amorphous 30.7In<sub>2</sub>O<sub>3</sub>-39.2SnO<sub>2</sub>-30.1ZrO<sub>2</sub> (mol%) | r2SCAN+rVV10 (remark: a learned potential made the glass; this method failed its lab check; its conductivities tend to be low) | κ<sub>AF</sub> at 600 K: 1.00 W/mK
amorphous As<sub>24</sub>Sb<sub>24</sub>Te<sub>29</sub>Se<sub>23</sub> | r2SCAN+rVV10 (remark: a learned potential made the glass; this method failed its lab check; its conductivities tend to be low) | κ<sub>AF</sub> at 600 K: 0.149 W/mK
amorphous Si<sub>50</sub>C<sub>50</sub> (2.539 g/cc) | r2SCAN+rVV10 (remark: a learned potential made the glass; the glass is under strong stress; this method failed its lab check; its conductivities tend to be low) | κ<sub>AF</sub> at 600 K: 1.49 W/mK
amorphous 58HfO<sub>2</sub>·30GeO<sub>2</sub>·12SiO<sub>2</sub> | r2SCAN+rVV10 (remark: a learned potential made the glass; this method failed its lab check; its conductivities tend to be low) | κ<sub>AF</sub> at 100 K: 0.344 W/mK | κ<sub>AF</sub> at 150 K: 0.458 W/mK | κ<sub>AF</sub> at 200 K: 0.542 W/mK | κ<sub>AF</sub> at 250 K: 0.603 W/mK | κ<sub>AF</sub> at 400 K: 0.708 W/mK | κ<sub>AF</sub> at 500 K: 0.742 W/mK
amorphous 57Ta<sub>2</sub>O<sub>5</sub>-43Bi<sub>2</sub>O<sub>3</sub> (mol%) | r2SCAN+rVV10 (remark: a learned potential made the glass; this method failed its lab check; its conductivities tend to be low) | κ<sub>AF</sub> at 100 K: 0.317 W/mK | κ<sub>AF</sub> at 150 K: 0.426 W/mK | κ<sub>AF</sub> at 200 K: 0.508 W/mK | κ<sub>AF</sub> at 250 K: 0.568 W/mK | κ<sub>AF</sub> at 400 K: 0.668 W/mK | κ<sub>AF</sub> at 500 K: 0.700 W/mK
amorphous Si70Al16Zr14 oxynitride with 38% N | r2SCAN+rVV10 (remark: a learned potential made the glass; this method failed its lab check; its conductivities tend to be low) | κ<sub>AF</sub> at 600 K: 1.20 W/mK
amorphous Si<sub>19</sub>Te<sub>81</sub> | r2SCAN+rVV10 (remark: a learned potential made the glass; this method failed its lab check; its conductivities tend to be low) | κ<sub>AF</sub> at 100 K: 0.108 W/mK | κ<sub>AF</sub> at 150 K: 0.111 W/mK | κ<sub>AF</sub> at 200 K: 0.113 W/mK | κ<sub>AF</sub> at 250 K: 0.113 W/mK | κ<sub>AF</sub> at 400 K: 0.114 W/mK | κ<sub>AF</sub> at 500 K: 0.115 W/mK
amorphous 39.9Al<sub>2</sub>O<sub>3</sub>-46.2MgO-14SiO<sub>2</sub> (mol%) | r2SCAN+rVV10 (remark: a learned potential made the glass; this method failed its lab check; its conductivities tend to be low) | κ<sub>AF</sub> at 600 K: 1.67 W/mK
amorphous Al<sub>0.74</sub>Si<sub>0.18</sub>Ba<sub>0.08</sub>O<sub>0.874</sub>N<sub>0.45</sub> | r2SCAN+rVV10 (remark: a learned potential made the glass; this method failed its lab check; its conductivities tend to be low) | κ<sub>AF</sub> at 600 K: 1.39 W/mK
amorphous 58.7In<sub>2</sub>O<sub>3</sub>-41.3MgO (mol%) | r2SCAN+rVV10 (remark: a learned potential made the glass; this method failed its lab check; its conductivities tend to be low) | κ<sub>AF</sub> at 600 K: 0.917 W/mK
amorphous Hf<sub>0.78</sub>Si<sub>0.22</sub>O<sub>0.8</sub>N<sub>0.8</sub> | r2SCAN+rVV10 (remark: a learned potential made the glass; this method failed its lab check; its conductivities tend to be low) | κ<sub>AF</sub> at 600 K: 0.859 W/mK
amorphous Sb<sub>52</sub>Sn<sub>12</sub>Te<sub>36</sub> | r2SCAN+rVV10 (remark: a learned potential made the glass; this method failed its lab check; its conductivities tend to be low) | κ<sub>AF</sub> at 600 K: 0.186 W/mK
amorphous 88SiO<sub>2</sub>·12ZrO<sub>2</sub> | r2SCAN+rVV10 (remark: a learned potential made the glass; this method failed its lab check; its conductivities tend to be low) | κ<sub>AF</sub> at 100 K: 0.430 W/mK | κ<sub>AF</sub> at 150 K: 0.582 W/mK | κ<sub>AF</sub> at 200 K: 0.686 W/mK | κ<sub>AF</sub> at 250 K: 0.761 W/mK | κ<sub>AF</sub> at 400 K: 0.896 W/mK | κ<sub>AF</sub> at 500 K: 0.946 W/mK
amorphous 66.7Ta<sub>2</sub>O<sub>5</sub>-21.7HfO<sub>2</sub>-11.7SiO<sub>2</sub> (mol%) | r2SCAN+rVV10 (remark: a learned potential made the glass; this method failed its lab check; its conductivities tend to be low) | κ<sub>AF</sub> at 600 K: 0.794 W/mK
amorphous Sb<sub>38</sub>As<sub>20</sub>Te<sub>42</sub> | r2SCAN+rVV10 (remark: a learned potential made the glass; this method failed its lab check; its conductivities tend to be low) | κ<sub>AF</sub> at 100 K: 0.144 W/mK | κ<sub>AF</sub> at 150 K: 0.149 W/mK | κ<sub>AF</sub> at 200 K: 0.151 W/mK | κ<sub>AF</sub> at 250 K: 0.152 W/mK | κ<sub>AF</sub> at 400 K: 0.153 W/mK | κ<sub>AF</sub> at 500 K: 0.154 W/mK
amorphous Ge<sub>27</sub>As<sub>22</sub>Se<sub>51</sub> | r2SCAN+rVV10 (remark: a learned potential made the glass; this method failed its lab check; its conductivities tend to be low) | κ<sub>AF</sub> at 600 K: 0.168 W/mK
amorphous 34.2Ta<sub>2</sub>O<sub>5</sub>-65.8TiO<sub>2</sub> (mol%) | r2SCAN+rVV10 (remark: a learned potential made the glass; this method failed its lab check; its conductivities tend to be low) | κ<sub>AF</sub> at 100 K: 0.382 W/mK | κ<sub>AF</sub> at 150 K: 0.540 W/mK | κ<sub>AF</sub> at 200 K: 0.656 W/mK | κ<sub>AF</sub> at 250 K: 0.742 W/mK | κ<sub>AF</sub> at 400 K: 0.890 W/mK | κ<sub>AF</sub> at 500 K: 0.939 W/mK
amorphous 40.8Nb<sub>2</sub>O<sub>5</sub>-49.3SiO<sub>2</sub>-9.9TiO<sub>2</sub> (mol%) | r2SCAN+rVV10 (remark: a learned potential made the glass; this method failed its lab check; its conductivities tend to be low) | κ<sub>AF</sub> at 600 K: 0.858 W/mK
amorphous Hf37La31Al25Si7 oxide | r2SCAN+rVV10 (remark: a learned potential made the glass; this method failed its lab check; its conductivities tend to be low) | κ<sub>AF</sub> at 600 K: 0.864 W/mK
amorphous Si36As24Te40 | r2SCAN+rVV10 (remark: a learned potential made the glass; this method failed its lab check; its conductivities tend to be low) | κ<sub>AF</sub> at 100 K: 0.121 W/mK | κ<sub>AF</sub> at 150 K: 0.129 W/mK | κ<sub>AF</sub> at 200 K: 0.133 W/mK | κ<sub>AF</sub> at 250 K: 0.136 W/mK | κ<sub>AF</sub> at 400 K: 0.139 W/mK | κ<sub>AF</sub> at 500 K: 0.139 W/mK
amorphous Ge<sub>34</sub>S<sub>36</sub>Te<sub>30</sub> | r2SCAN+rVV10 (remark: a learned potential made the glass; this method failed its lab check; its conductivities tend to be low) | κ<sub>AF</sub> at 100 K: 0.131 W/mK | κ<sub>AF</sub> at 150 K: 0.141 W/mK | κ<sub>AF</sub> at 200 K: 0.145 W/mK | κ<sub>AF</sub> at 250 K: 0.148 W/mK | κ<sub>AF</sub> at 400 K: 0.151 W/mK | κ<sub>AF</sub> at 500 K: 0.151 W/mK
amorphous Ge<sub>21</sub>P<sub>9</sub>Se<sub>70</sub> | r2SCAN+rVV10 (remark: a learned potential made the glass; this method failed its lab check; its conductivities tend to be low) | κ<sub>AF</sub> at 600 K: 0.143 W/mK
amorphous Ti79La13Nb8 oxide | r2SCAN+rVV10 (remark: a learned potential made the glass; this method failed its lab check; its conductivities tend to be low) | κ<sub>AF</sub> at 600 K: 1.28 W/mK
amorphous 59SnO<sub>2</sub>·41ZnO | r2SCAN+rVV10 (remark: a learned potential made the glass; this method failed its lab check; its conductivities tend to be low) | κ<sub>AF</sub> at 600 K: 0.931 W/mK
amorphous Al<sub>0.38</sub>Y<sub>0.32</sub>Si<sub>0.3</sub>O<sub>1.348</sub>N<sub>0.201</sub> | r2SCAN+rVV10 (remark: a learned potential made the glass; this method failed its lab check; its conductivities tend to be low) | κ<sub>AF</sub> at 600 K: 1.09 W/mK
amorphous C<sub>60</sub>H<sub>40</sub> (1.812 g/cc) | r2SCAN+rVV10 (remark: a learned potential made the glass; this method failed its lab check; its conductivities tend to be low) | κ<sub>AF</sub> at 100 K: 0.362 W/mK | κ<sub>AF</sub> at 150 K: 0.563 W/mK | κ<sub>AF</sub> at 200 K: 0.736 W/mK | κ<sub>AF</sub> at 250 K: 0.881 W/mK | κ<sub>AF</sub> at 400 K: 1.19 W/mK | κ<sub>AF</sub> at 500 K: 1.31 W/mK
amorphous Si56Al44 oxide | r2SCAN+rVV10 (remark: a learned potential made the glass; this method failed its lab check; its conductivities tend to be low) | κ<sub>AF</sub> at 100 K: 0.456 W/mK | κ<sub>AF</sub> at 150 K: 0.657 W/mK | κ<sub>AF</sub> at 200 K: 0.801 W/mK | κ<sub>AF</sub> at 250 K: 0.906 W/mK | κ<sub>AF</sub> at 400 K: 1.09 W/mK | κ<sub>AF</sub> at 500 K: 1.16 W/mK
amorphous Hf79La21 oxide | r2SCAN+rVV10 (remark: a learned potential made the glass; this method failed its lab check; its conductivities tend to be low) | κ<sub>AF</sub> at 100 K: 0.411 W/mK | κ<sub>AF</sub> at 150 K: 0.557 W/mK | κ<sub>AF</sub> at 200 K: 0.666 W/mK | κ<sub>AF</sub> at 250 K: 0.744 W/mK | κ<sub>AF</sub> at 400 K: 0.866 W/mK | κ<sub>AF</sub> at 500 K: 0.903 W/mK
amorphous Ge<sub>6</sub>Te<sub>59</sub>Se<sub>35</sub> | r2SCAN+rVV10 (remark: a learned potential made the glass; this method failed its lab check; its conductivities tend to be low) | κ<sub>AF</sub> at 600 K: 0.135 W/mK
amorphous Ge<sub>50</sub>Se<sub>50</sub> | r2SCAN+rVV10 (remark: a learned potential made the glass; this method failed its lab check; its conductivities tend to be low) | κ<sub>AF</sub> at 600 K: 0.208 W/mK
amorphous Si<sub>0.8</sub>B<sub>0.2</sub>O<sub>0.391</sub>N<sub>1.006</sub> | r2SCAN+rVV10 (remark: a learned potential made the glass; this method failed its lab check; its conductivities tend to be low) | κ<sub>AF</sub> at 600 K: 1.58 W/mK
amorphous 94ZrO<sub>2</sub>·6HfO<sub>2</sub> | r2SCAN+rVV10 (remark: a learned potential made the glass; this method failed its lab check; its conductivities tend to be low) | κ<sub>AF</sub> at 600 K: 1.22 W/mK